HSE06+D3(BJ) gives Ag2ZrCl6 (space group R-3) a C13 of 14.93 GPa, a C33 of 35.71 GPa, a C44 of 7.19 GPa, a polycrystalline Poisson's ratio ν (Hill average) of 0.367, a speed of sound (longitudinal, polycrystalline) of 2.820 km/s and a transverse wave speed cT in a polycrystalline solid of 1.294 km/s.
PBEsol predicts that MgTaNi2 (space group No. 123) has a C13 of 72.04 GPa, a C33 of 170.1 GPa, a C44 of 51.74 GPa, a polycrystalline Poisson's ratio ν (Hill average) of 0.298, a speed of sound (longitudinal, polycrystalline) of 4.512 km/s and a transverse wave speed cT in a polycrystalline solid of 2.421 km/s.
PBEsol gives MnZnSi (space group No. 129) (remark: not the ground state) a C13 of 81.21 GPa, a C33 of 292.6 GPa, a C44 of 28.72 GPa, a maximum local spin moment of 1.767 μB, a polycrystalline Poisson's ratio ν (Hill average) of 0.333 and a speed of sound (longitudinal, polycrystalline) of 5.830 km/s.
HSE06 predicts that BaPdInGa (space group No. 160) has a C13 of 29.55 GPa, a C33 of 62.36 GPa, a C44 of 17.82 GPa, a polycrystalline Poisson's ratio ν (Hill average) of 0.312, a speed of sound (longitudinal, polycrystalline) of 3.407 km/s and a transverse wave speed cT in a polycrystalline solid of 1.781 km/s.
PBEsol predicts that CdBeZn2S4 (space group P3m1) has a C13 of 47.91 GPa, a C33 of 162.9 GPa, a C44 of 25.41 GPa, a polycrystalline Poisson's ratio ν (Hill average) of 0.321, a speed of sound (longitudinal, polycrystalline) of 5.290 km/s and a transverse wave speed cT in a polycrystalline solid of 2.715 km/s.
PBEsol gives Zn2Mg2SeTe3 (space group No. 160) a C13 of 28.21 GPa, a C33 of 78.60 GPa, a C44 of 12.97 GPa, a polycrystalline Poisson's ratio ν (Hill average) of 0.333, a speed of sound (longitudinal, polycrystalline) of 3.823 km/s and a transverse wave speed cT in a polycrystalline solid of 1.915 km/s.
PBEsol gives Rb2MgCl2Br2 (space group No. 139) a C13 of 10.29 GPa, a C33 of 35.95 GPa, a C44 of 5.20 GPa, a polycrystalline Poisson's ratio ν (Hill average) of 0.296, a speed of sound (longitudinal, polycrystalline) of 3.171 km/s and a transverse wave speed cT in a polycrystalline solid of 1.706 km/s.
PBEsol predicts that RbIrS2 (space group No. 164) has a C13 of 39.52 GPa, a C33 of 118.1 GPa, a C44 of 31.63 GPa, a polycrystalline Poisson's ratio ν (Hill average) of 0.274, a speed of sound (longitudinal, polycrystalline) of 4.423 km/s and a transverse wave speed cT in a polycrystalline solid of 2.469 km/s.
PBEsol predicts that WTiSi2 (space group No. 99) has a C13 of 136.3 GPa, a C33 of 400.0 GPa, a C44 of 125.1 GPa, a polarization-averaged intraband plasma energy of 5.244 eV, an in-plane Drude plasma frequency of 5.824 eV and a free-carrier plasma energy in the c direction of 3.829 eV.
PBEsol gives Cd4Zn4S5Se3 (space group No. 156) a C13 of 43.22 GPa, a C33 of 118.7 GPa, a C44 of 17.18 GPa, a polycrystalline Poisson's ratio ν (Hill average) of 0.347, a speed of sound (longitudinal, polycrystalline) of 4.273 km/s and a transverse wave speed cT in a polycrystalline solid of 2.070 km/s.
PBEsol predicts that RuRh3 (space group No. 139) has a C13 of 213.5 GPa, a C33 of 500.4 GPa, a C44 of 233.1 GPa, a polarization-averaged intraband plasma energy of 8.711 eV, an in-plane Drude plasma frequency of 8.930 eV and a free-carrier plasma energy in the c direction of 8.256 eV.
r2SCAN predicts that HgCd2S2Se (space group No. 119) has a C13 of 51.05 GPa, a C33 of 67.15 GPa, a C44 of 23.07 GPa, a polycrystalline Poisson's ratio ν (Hill average) of 0.374, a speed of sound (longitudinal, polycrystalline) of 3.638 km/s and a transverse wave speed cT in a polycrystalline solid of 1.630 km/s.
HSE06 gives AuFe2Zn (space group No. 123) a C13 of 83.02 GPa, a C33 of 182.4 GPa, a C44 of 65.75 GPa, a maximum local spin moment of 3.303 μB, a polycrystalline Poisson's ratio ν (Hill average) of 0.307 and a speed of sound (longitudinal, polycrystalline) of 4.328 km/s.
PBEsol gives Sr2FeO2F2 (space group No. 139) a C13 of 56.56 GPa, a C33 of 148.1 GPa, a C44 of 45.49 GPa, a maximum local spin moment of 2.723 μB, a polycrystalline Poisson's ratio ν (Hill average) of 0.270 and a speed of sound (longitudinal, polycrystalline) of 5.729 km/s.
LDA predicts that YAgS2 (space group No. 164) has a C13 of 55.67 GPa, a C33 of 155.8 GPa, a C44 of 10.42 GPa and a polycrystalline Poisson's ratio ν (Hill average) of 0.376.
PBEsol predicts that Cd3Be2SeTe4 (space group No. 119) has a C13 of 41.45 GPa, a C33 of 72.96 GPa, a C44 of 23.13 GPa, a polycrystalline Poisson's ratio ν (Hill average) of 0.327, a speed of sound (longitudinal, polycrystalline) of 3.663 km/s and a transverse wave speed cT in a polycrystalline solid of 1.858 km/s.
SG4 predicts that CsKS (space group No. 131) has a C13 of 9.40 GPa, a C33 of 30.63 GPa, a C44 of 2.66 GPa, a polycrystalline Poisson's ratio ν (Hill average) of 0.353, a speed of sound (longitudinal, polycrystalline) of 2.855 km/s and a transverse wave speed cT in a polycrystalline solid of 1.360 km/s.
PBEsol predicts that MgCuP (space group No. 186) has a C13 of 58.24 GPa, a C33 of 118.5 GPa, a C44 of 51.21 GPa, a polycrystalline Poisson's ratio ν (Hill average) of 0.302, a speed of sound (longitudinal, polycrystalline) of 5.905 km/s and a transverse wave speed cT in a polycrystalline solid of 3.146 km/s.
PBEsol gives ScGaAl2N4 (space group No. 99) a C13 of 154.0 GPa, a C33 of 391.3 GPa, a C44 of 213.2 GPa, a polycrystalline Poisson's ratio ν (Hill average) of 0.202, a speed of sound (longitudinal, polycrystalline) of 9.616 km/s and a transverse wave speed cT in a polycrystalline solid of 5.876 km/s.
PBEsol predicts that B4NP3 (space group No. 156) has a C13 of 45.01 GPa, a C33 of 543.3 GPa, a C44 of 132.3 GPa, a polycrystalline Poisson's ratio ν (Hill average) of 0.203, an estimated Vickers hardness (empirical correlation) of 21.19 GPa and a speed of sound (longitudinal, polycrystalline) of 11.09 km/s.
HISS gives Ga5NAs4 (space group No. 82) a C13 of 68.10 GPa, a C33 of 152.9 GPa, a C44 of 77.91 GPa, a polycrystalline Poisson's ratio ν (Hill average) of 0.237, an estimated Vickers hardness (empirical correlation) of 9.230 GPa and a speed of sound (longitudinal, polycrystalline) of 5.616 km/s.
rVV10 gives HfVSe2Te2 (space group No. 164) a C13 of 20.98 GPa, a C33 of 52.77 GPa, a C44 of 16.05 GPa, a maximum local spin moment of 1.466 μB and a polycrystalline Poisson's ratio ν (Hill average) of 0.308.
r2SCAN gives CaPbTe2 (space group No. 166) a C13 of 30.52 GPa, a C33 of 64.99 GPa, a C44 of 35.35 GPa, a polycrystalline Poisson's ratio ν (Hill average) of 0.250, a speed of sound (longitudinal, polycrystalline) of 3.470 km/s and a transverse wave speed cT in a polycrystalline solid of 2.002 km/s.
BEEF-vdW gives Te2As2S (space group No. 166) a C13 of 11.08 GPa, a C33 of 23.21 GPa, a C44 of 9.59 GPa and a polycrystalline Poisson's ratio ν (Hill average) of 0.222.
HSE06 gives InB3N4 (space group No. 115) a C13 of 168.7 GPa, a C33 of 639.5 GPa, a C44 of 171.1 GPa, a polycrystalline Poisson's ratio ν (Hill average) of 0.231, a speed of sound (longitudinal, polycrystalline) of 10.21 km/s and a transverse wave speed cT in a polycrystalline solid of 6.042 km/s.
HSE06 gives VNi (space group P4/mmm) a C13 of 152.9 GPa, a C33 of 388.0 GPa, a C44 of 135.9 GPa, a polycrystalline Poisson's ratio ν (Hill average) of 0.316, a speed of sound (longitudinal, polycrystalline) of 6.698 km/s and a transverse wave speed cT in a polycrystalline solid of 3.475 km/s.
r2SCAN gives NaBC (space group P-6m2) a C13 of 4.23 GPa, a C33 of 234.0 GPa, a C44 of 52.55 GPa, a polycrystalline Poisson's ratio ν (Hill average) of 0.179, a speed of sound (longitudinal, polycrystalline) of 10.60 km/s and a transverse wave speed cT in a polycrystalline solid of 6.625 km/s.
AM05 gives K5H4F (space group No. 166) a C13 of 9.00 GPa, a C33 of 31.74 GPa, a C44 of 12.38 GPa, a polycrystalline Poisson's ratio ν (Hill average) of 0.209, a speed of sound (longitudinal, polycrystalline) of 4.436 km/s and a transverse wave speed cT in a polycrystalline solid of 2.691 km/s.
rVV10 predicts that SP2O6F2 (space group No. 147) has a C13 of 14.97 GPa, a C33 of 31.16 GPa, a C44 of 19.56 GPa and a polycrystalline Poisson's ratio ν (Hill average) of 0.181.
PBEsol predicts that IrPt5Ni3 (space group P31m) has a C13 of 168.6 GPa, a C33 of 400.0 GPa, a C44 of 88.65 GPa, a maximum local spin moment of 0.677 μB, a polycrystalline Poisson's ratio ν (Hill average) of 0.322 and a speed of sound (longitudinal, polycrystalline) of 4.731 km/s.
PBEsol gives LiGaS2 (space group No. 122) a C13 of 41.49 GPa, a C33 of 64.49 GPa, a C44 of 33.81 GPa, a polycrystalline Poisson's ratio ν (Hill average) of 0.301, a speed of sound (longitudinal, polycrystalline) of 5.055 km/s and a transverse wave speed cT in a polycrystalline solid of 2.699 km/s.
PBEsol predicts that Ni5PdCu2 (space group No. 139) has a C13 of 172.2 GPa, a C33 of 271.2 GPa, a C44 of 121.6 GPa, a maximum local spin moment of 0.592 μB, a polycrystalline Poisson's ratio ν (Hill average) of 0.319 and a speed of sound (longitudinal, polycrystalline) of 5.728 km/s.